{"compound": "Ti2Rh2Co2ZnAl", "space_group": "Fmm2, #42", "method": "DFT (r2SCAN)", "energy of formation [eV/atom]": -0.61}
{"compound": "MgZnAl4O8", "space_group": "Amm2", "method": "MACE-MPA-0+D3(BJ) (machine-learned potential)", "energy of formation [eV/atom]": -2.91}